Simulation summary

Compound & Theory & Interface energy per unit area [J/m2] \\
\hline
ruthenium/indium arsenide (001) & r²SCAN & 1.24 \\
titanium disilicide/gallium arsenide (110) & r²SCAN & 1.23 \\
IrGe/silicon (110) & r²SCAN & -0.0705 \\
cobalt disilicide/beryllium telluride (110) & r²SCAN & 1.68 \\
zirconium carbide/indium arsenide (110) & r²SCAN & 0.219 \\
PtSi on InGaAs2(001) & r²SCAN & 0.798 \\
molybdenum disilicide/beryllium telluride (110) & r²SCAN & 2.09 \\
lutetium/aluminum antimonide (110) & r²SCAN & -1.40 \\
HfN on SiGe(110) & r²SCAN & 1.37 \\
HfC on BeTe(110) & r²SCAN & 1.30 \\
hafnium carbide/zinc telluride (110) & r²SCAN & 0.755 \\
palladium silicide/InGaAs$_{2}$ (001) & r²SCAN & 0.969 \\